With r²SCAN, we obtain for a Si-centred dangling bond with C₃ back-bonds near the nitrogen-incorporated SiO₂/4H-SiC polar-face interfaces (0.7 Å into the 4H-SiC from interface 1, the Si face, (0001), of 4H-SiC against nitrided SiO2, total charge 0, reaction: Si-H + HCl → Si-Cl + H2) (remark: one path at one site in one model; not checked against measurements) an initial-state energy relative to the isolated neutral passivated site and gas-phase HCl of 1.38 eV, an energy at the top of the reaction barrier, taking the isolated uncharged passivated site plus HCl in vacuum as zero of 2.47 eV and a reaction energy at infinite separation of reactants and products of -0.51 eV. With RPBE ΔSCF on r²SCAN+rVV10 geometries, we obtain for a C atom (in C6H18N3Ti; bonded to 3 H and N; C-N 1.44 Å) of the adsorbed product of the step Ti(NMe2)4 → Ti(NMe2)3* + NMe2* on bare Ta(110) (coverage 0.81 per nm²) (remark: not checked against measurements; the product may have lower forms; the hole is probably overscreened in this small cell) a core-level C 1s binding-energy shift (relative to C bonded to 3 H and N in gaseous Ti(NMe2)4, a mean over 8 such atoms, after adding the adsorbate-free surface's work function) of -0.48 eV. Calculations on antipolar orthorhombic HfO₂ (space group Pbca) doped with Y on 6.25% of cation sites and compensating vacancies on 1.56% of O sites, dopants filling successive adjacent cation planes stacked along the polar-phase c axis (fully relaxed Hf₃₀Y₂O₆₃ supercell) with GGA-PBEsol (remark: not checked against measurements) yield an energy relative to the polar orthorhombic Pca2_1 phase of -15.6 meV per formula unit. Calculations on In2O3 (Ia-3) with H on 1.04% of the O sites (4.8×10²⁰ cm⁻³) (periodic array of neutral dopants, at the undoped r2SCAN lattice, no spin-orbit coupling) with LAK on r²SCAN geometries (remark: not checked against measurements) yield a calculated bandgap of the undoped material of 1.917 eV. With transition-state theory with Eckart tunneling on r²SCAN-D4//ωB97X-D3(BJ), we obtain for the gas-phase ligand exchange Rh(CH2CHCH2)3 + Al(N(CH3)2)3 → Rh(CH2CHCH2)2(N(CH3)2) + Al(CH2CHCH2)(N(CH3)2)2 (remark: not checked against measurements; in ωB97M-V at 300 °C it's limited by the products' separation, so only an upper bound) a log10 of the high-pressure-limit rate constant (cm³ molecule⁻¹ s⁻¹) at 100 °C of -27.6, a log10 of the high-pressure-limit rate constant (cm³ molecule⁻¹ s⁻¹) at 200 °C of -23.4, a log10 of the high-pressure-limit rate constant (cm³ molecule⁻¹ s⁻¹) at 300 °C of -21.0 and a log10 of the high-pressure-limit rate constant (cm³ molecule⁻¹ s⁻¹) at 400 °C of -20.0. Calculations on the etch step (*Ge)(*GeCl)(*Si)SiCl → (*Ge)(*Si)SiCl2 + *Ge (Cl moving from its neighbour; once the site has reacted with 1 Cl2) on bare Si0.5Ge0.5(100), with buckled dimers (p(2×2)) (1.22 nm² cell) with r²SCAN+rVV10 (remark: its k-points omit Γ, so the gap may be too wide; one random arrangement of the alloy) yield a highest occupied level of the slab relative to the vacuum level before reaction of -5.67 eV and a vacuum-aligned LUMO level of the starting slab of -5.00 eV. With HSE06 ΔSCF, we obtain for an In atom (bonded to 3 O at 2.03 to 2.18 Å and 1 In at 2.75 Å; 2.9 Å from the defect's centre; 1.1 Å into the amorphous InGaZnO4 from the interface) at an O vacancy with added H (charge +1; 1.3 Å into the amorphous SiO2 from the interface) in a stack of amorphous SiO₂/amorphous InGaZnO₄ heterostructure (remark: atoms' shifts narrowly missed their lab check; one small model of the interface; includes a wider rearrangement of the stack; atoms move off their sites; the passivant doesn't stay bonded at the defect; a lower structure may be missing) an In 3d BE shift (reference: mean peak position inside the amorphous InGaZnO₄, defect absent) of 0.74 eV. With HSE, we obtain for the C_O–Zr_Hf complex in baddeleyite-type hafnium(IV) oxide (charge +3, spin 1/2, on the O site with 3 Hf at a mean 2.08 Å, about C1 symmetry, nucleus: O with 4 Hf at 2.12 to 2.28 Å, 2.52 Å from the atom with the most spin) an isotropic hyperfine interaction with the oxygen-17 nucleus of -13.5 MHz, an anisotropic ¹⁷O hyperfine coupling constant b (A∥ = a + 2b) of -3.43 MHz, an oxygen-17 quadrupole coupling constant (QCC) of -1.08 MHz, an asymmetry parameter η of 0.47, an integrated spin magnetization in the atom's Voronoi volume of 0.025 electrons and an integrated s spin density inside the atomic PAW sphere of 0.002 electrons. Calculations on a Si dangling bond (backed by two Si and one O) with added Br near the interface of SiO2 on Si0.75Ge0.25(001) strained to Si (located in Si₀.₇₅Ge₀.₂₅, interface 2 at a distance of 0.8 Å) with r²SCAN (remark: one site in one model; the site was built around H, so may be tight; a lower structure may be missing; not checked against measurements) yield a passivation energy referenced to molecular Br₂ (negative = exothermic, E_F at mid-gap of Si₀.₇₅Ge₀.₂₅) of -0.51 eV and a passivation energy ΔE_pass with HBr as precursor and 1/2 H₂ as by-product (negative = exothermic), E_F at midgap of Si₀.₇₅Ge₀.₂₅ of 0.02 eV. With GGA-PBEsol, we obtain for diffusion of the Cu vacancy along the coincidence interface of Al-terminated θ-CuAl2(001) with N-terminated WC-type TaN(0001) (3:15 surface unit cells, twist angle 15°, in-plane strain in TaN of 0.1% and -3.7%) (remark: the same calculation in r2SCAN missed its lab check; an idealized interface; may depend on the cell's width) a migration energy along [010] of 0.96 eV, a migration energy along [1̄00] of 0.96 eV, a minimum migration barrier over directions, relative to the bulk value of 0.18 eV and a migration barrier in the easiest direction minus the bulk's, plus the segregation energy of -0.49 eV. Calculations on the Ge_Si–Mg_Si complex in 4H-carborundum (at the h site of Si and the k site of Si, spin moment 2 μB in charge state 0 and 1 μB in charge state -1) with DD-r²SCAN (remark: the pair isn't bound at some charges; the carrier changes its orbital on the way; from an extrapolated curve; such barriers missed their lab check, and real ones can be far lower) yield a ΔE_b for hole capture, q = -1 (classical, from potential energy curves along the configuration coordinate) of 0.23 eV. Calculations on a Ga atom (bonded to 4 O; 2.25 Å from the defect) at an O vacancy (charge +2; the missing O was bonded to 3 Ga; nearest metals Ga at 2.3 Å, Ga at 2.3 Å, Ga at 2.9 Å, Ga at 3.0 Å and Zn at 3.3 Å) in amorphous Ga-Zn-O with Ga:Zn = 5:1 with HSE06 on r²SCAN geometries (remark: such values missed their lab check; a learned potential made the glass; includes a lasting rearrangement of the glass) yield a NQCC C_Q for Ga-71 of 36.6 MHz. With optB86b-vdW on r²SCAN geometries, we obtain for Ga_C in titanium(IV) carbide (TiC) in Fm3̄m, no. 225 (remark: not checked against measurements) a solution energy of Ga relative to bulk Ga and diamond of 3.59 eV. With HSE, we obtain for Ruᵢ in silicon carbodiimide nitride (Si₂CN₄) in Aea2, no. 41 (remark: a lower state may be missing; this method missed its lab check on levels) a 300 K emission peak width (FWHM) for capture of a CBM electron by the +1 charge state of 0.83 eV. With RPBE//r²SCAN+rVV10, we obtain for the etch step (*O)3SiF + HCl(g) + NH3(g) → (*O)2SiClF + *OH + NH3(g) (HCl breaking the Si-O back bond, with NH3 as the proton's relay) on (101)-oriented α-cristobalite SiO₂ with 4.9 single surface silanol groups per square nanometer (simulation box with 1.63 nm² in-plane area) (remark: r2SCAN+rVV10 missed its lab check on barriers; a higher saddle may lie on the way; the product is barely a minimum; the saddle covers only a later part of the step; the saddle covers only part of the step) a backward barrier from the surface-bound products of 0.08 eV. Calculations on B_N in ordered In₀.₁₂₅Al₀.₈₇₅N in Cm, no. 8 (alloy with ordered site occupancy, 2a crystallographic site with 4 adjacent aluminum atoms, 1.94 Å away on average) with r²SCAN with HSE06 band edges (remark: a charge may not be stable; an unsure finite-size correction; the host's gap may be too narrow) yield a (+6/+4) charge transition level above the VBM of 0.29 eV and a (+6/+4) charge transition level below the CBM of 4.24 eV.